First-principles data

PBE predicts that a (001)-oriented surface of bcc elemental iron (Im-3m) (4.3 Å film) has a density of electronic states g(E) within roughly 0.2 eV on either side of the Fermi level of 1.201 states/eV per atom, a spin polarization near EF of -67.29 % and a max. atomic spin moment ms of 2.891 μB.